Calculated properties

rev-vdW-DF2 run on Mo(PF₃)₆ on Si-terminated tetragonal MoSi₂(112) with 3.6 CH₃ nm⁻² preadsorbed, 1.65 nm² surface supercell finished: maximum Mo-P bond length within the adsorbate = 2.37 angstrom, maximum F-P bond length within the adsorbate = 1.58 angstrom